Computed values

- [Pb(H3SiO4)(H2O)3]⁺(aq), seesaw, singlet, ligand bound by 1 O, protonated at O ×3; ligand, in any protonation state: silicate: B3LYP-D4/C-PCM with 12 explicit outer waters ⟨r(Pb–O_lig)⟩ 2.278 angstrom, average Pb–Ow bond distance 2.583 angstrom, number of H-bonds donated to outer-shell waters 7, number of hydrogen bonds donated to the solute by outer-shell water molecules 5